DFT-r2SCAN predicts that Gd on the Ge site in tetragonal germanium oxide has a Bader charge of the Gd atom in charge state -1 of 2.19 e.